## vacuum-separated HfO2 (100) slab containing 6 cation planes and constructed from the non-centrosymmetric orthorhombic structure (space group Pca2_1), polar axis along c, 1×2 supercell, clean surfaces, 1 Ba substituting for Hf in the second cation layer, 1 O vacancy, both per 51 Å² supercell
LDA on r2SCAN+rVV10 geometries results
remark: not checked against measurements; includes a lasting rearrangement of the host
solution energy per Ba, taking up rock-salt BaO and giving off monoclinic HfO2: 0.476 eV per Ba
doping-induced change in the vacuum level difference (dopant-side surface minus opposite surface): -0.13 eV

## vacuum-separated ZrO2 (100) slab containing 6 cation planes and constructed from the non-centrosymmetric orthorhombic structure (space group Pca2_1), polar axis along c, 1×2 supercell, clean surfaces, 1 Ba substituting for Zr in the outermost cation layer, 1 O vacancy, both per 51 Å² supercell
LDA on r2SCAN+rVV10 geometries results
remark: not checked against measurements; the doped film is only metastable
solution energy per Ba, taking up rock-salt BaO and giving off monoclinic ZrO2: -1.478 eV per Ba
doping-induced change in the vacuum level difference (dopant-side surface minus opposite surface): -1.67 eV